When Co$_{3}$Ga$_{2}$Ge (Cmmm) is calculated with r²SCAN+Gutzwiller, the DFT+Gutzwiller mass renormalization is 1.20 and the RMS local magnetic moment along one axis on the most magnetic site (Gutzwiller approximation) is 1.312 Bohr magnetons.
When Ti$_{3}$WMo$_{2}$B$_{4}$ (Amm2) is calculated with r²SCAN+Gutzwiller, the DFT+Gutzwiller mass renormalization is 1.04, the electronic specific heat coefficient per formula unit (Gutzwiller approximation) is 6.0 mJ/(mol K²) and the RMS local magnetic moment along one axis on the most magnetic site (Gutzwiller approximation) is 1.67 Bohr magnetons.
We ran r²SCAN+Gutzwiller on La$_{3}$Ni$_{2}$In$_{7}$ (Cmmm) and found that its DFT+Gutzwiller mass renormalization is 1.00 and its RMS local magnetic moment along one axis on the most magnetic site (Gutzwiller approximation) is 0.63 Bohr magnetons.
We ran r²SCAN+Gutzwiller on SrPd$_{2}$Ge$_{2}$ (I4/mmm) and found that its DFT+Gutzwiller mass renormalization is 1.00 and its RMS local magnetic moment along one axis on the most magnetic site (Gutzwiller approximation) is 0.619 Bohr magnetons.
When V$_{2}$RuPt (Cmmm) (bands: pbesol) is calculated with PBEsol+Gutzwiller, the DFT+Gutzwiller mass renormalization is 1.11, the electronic specific heat coefficient per formula unit (Gutzwiller approximation) is 6.8 mJ/(mol K²) and the RMS local magnetic moment along one axis on the most magnetic site (Gutzwiller approximation) is 1.759 Bohr magnetons.
We ran r²SCAN+Gutzwiller on alpha-Sr2CrO4 (I4/mmm) and found that its DFT+Gutzwiller mass renormalization is 1.21.
When W7Cr (Im-3m) (bands: pbesol) is calculated with PBEsol+Gutzwiller, the DFT+Gutzwiller mass renormalization is 1.04, the electronic specific heat coefficient per formula unit (Gutzwiller approximation) is 10.4 mJ/(mol K²) and the RMS local magnetic moment along one axis on the most magnetic site (Gutzwiller approximation) is 1.80 Bohr magnetons.
When NbFeB$_{3}$ (Cmcm) is calculated with r²SCAN+Gutzwiller, the DFT+Gutzwiller mass renormalization is 1.17, the electronic specific heat coefficient per formula unit (Gutzwiller approximation) is 10.9 mJ/(mol K²) and the RMS local magnetic moment along one axis on the most magnetic site (Gutzwiller approximation) is 1.65 Bohr magnetons.